Computed values

crystal, system, functional, remark, anisotropic ¹⁹⁵Pt hyperfine coupling constant b (A∥ = a + 2b) [MHz]
rutile titanium dioxide, "substitutional Pt impurity at the Ti site (Pt_Ti), charge +1, spin 1/2, about C1 symmetry, nucleus: Pt with 6 O at 1.90 to 1.99 Å, part of the defect, 1.9 Å from the atom with the most spin", DD-PBE0 on HSE06 geometries, "transition-metal guests' couplings missed their lab check; the orbital term is left out, and may be large", -152